First-principles data

| Compound | Space group | experimental value | Functional | ΔH_f [eV per atom] |
|---|---|---|---|---|
| Zr2TiNi2 | P4/mbm | - | r2SCAN | -0.29 |
| IrMgBiO6 | P-31c | - | r2SCAN | -1.31 |
| CoBiSr2O6 | I4/m | - | r2SCAN+U | -2.01 |
| MnNiI6 | C2/m | - | r2SCAN+U+rVV10 | -0.28 |
| Ba5PdI4 | C2/m | - | r2SCAN+rVV10 | -1.38 |
| GaPd4Sc3 | P4/mmm | - | r2SCAN | -0.86 |
| Co30Lu6P19 | P-6 | - | r2SCAN | -0.77 |
| (NH4)2C4N12 | C2/m | - | r2SCAN+rVV10 | 0.09 |
| OsCuYb2O6 | C2/m | - | r2SCAN | -2.15 |
| VW3Mo4 | Pmmm | - | r2SCAN | -0.06 |
| Au2Cu8Pt | Immm | - | r2SCAN | -0.01 |
| Fe5La2C4 | Fmmm | - | r2SCAN | 0.05 |
| PtPdRhCr | P4mm | - | r2SCAN | -0.22 |
| Sn2Pt2Ba | C2/m | - | r2SCAN | -0.82 |
| KAsSeS | Cc | - | r2SCAN+rVV10 | -0.74 |
| Sr5Rh2Sb | I4/mcm | - | r2SCAN | -0.55 |
| SrLa5Se6 | C2/m | - | r2SCAN+rVV10 | -2.27 |
| Zr5Si4 | P6_3/mcm | Zr5Si4 (P41212): formation enthalpy = -0.941 eV/atom (298 K) | r2SCAN | -0.86 |
| AuPd6Sb2 | C2/m | - | r2SCAN | -0.32 |
| Rh2InSn | P4/mmm | - | r2SCAN | -0.42 |
| V4W3Ru2 | P-3m1 | - | r2SCAN | -0.19 |
| Hf2Nb2Al3 | P6/mmm | - | r2SCAN | -0.46 |
| GaAgI3Br | P1 | - | r2SCAN+rVV10 | -0.55 |
| Mn2Au3Al | Cmmm | - | r2SCAN | -0.35 |
| HfEr2S5 | Pnma | - | r2SCAN | -2.16 |
| PdNiSe2 | P-1 | - | r2SCAN | -0.26 |
| RuScYO6 | P-31c | - | r2SCAN | -2.52 |
| C14H16N2O2S4 | P21/c | - | r2SCAN+rVV10 | -0.11 |
| Ga6Pt4Sr | P-6m2 | - | r2SCAN | -0.77 |
| AgIrF5 | C2/c | - | r2SCAN | -1.53 |
| rubidium gadolinium bis(molybdate) | P-3m1 | - | r2SCAN | -2.58 |
| ordered RuSn0.5Ge0.5 | P4/mmm | - | r2SCAN | -0.11 |